Calculated properties

We ran scalar-relativistic r²SCAN on a pair of neutral Ar and Cs atoms in vacuum (energetically most favorable electronic state identified) and found that its energy of the next electron configuration found above the lowest (0.25 Å apart) is 0.13 eV, its energy of the next electron configuration found above the lowest (0.3 Å apart) is 0.22 eV, its energy of the next electron configuration found above the lowest (0.8 Å apart) is 0.25 eV, its energy of the next electron configuration found above the lowest (1 Å apart) is 0.45 eV, its energy of the next electron configuration found above the lowest (1.1 Å apart) is 0.22 eV and its energy of the next electron configuration found above the lowest (1.2 Å apart) is 0.72 eV.
When free-standing monolayer InSe with one Se vacancy in the upper face (in-plane supercell, number of atoms = 63) is calculated with HSE06+rVV10 on r²SCAN+rVV10 geometries, the highest filled level relative to the vacuum (upper face) is -6.11 eV and the lowest empty level relative to the vacuum (upper face) is -4.07 eV.